DFT results

1. SnSiO4 [Pmma], at 4.5 GPa: r2SCAN electron effective mass 0.58 electron masses
2. PbBi2SnO6 [P4/mmm, tetragonal]: HSE06 computed band gap 0.00 eV
3. TaFe3 [Fm-3m, cubic]: WC elastic constant C12 192.6 GPa, elastic constant C44 111.4 GPa, largest spin moment on one atom 2.523 μB, Poisson's ratio (Hill average) 0.334, longitudinal speed of sound in a polycrystal 5.477 km/s, transverse speed of sound in a polycrystal 2.734 km/s
4. ScInAl2N4 [P3m1, trigonal]: PET-OMAD-S (machine-learned potential) (remark: without LO-TO splitting) highest zone-center phonon 768 cm⁻¹